ωB97M(2)//PBE0-D3(BJ) run on gas-phase reaction [Zn(OtBu)2]2 → 2 Zn(OtBu)2 (remark: not checked against measurements) finished: dissociation enthalpy at 298 K = 177.3 kJ/mol
ωB97M-V//PBE0-D3(BJ) run on the gas-phase reaction [GaMe2F]2 → 2 GaMe2F finished: dissociation enthalpy at 298 K = 161.0 kJ/mol, Gibbs energy of reaction at 298 K and 1 bar = 103 kJ/mol, Gibbs energy of reaction at 500 K and 1 bar = 63 kJ/mol, Gibbs energy of reaction at 700 K and 1 bar = 24 kJ/mol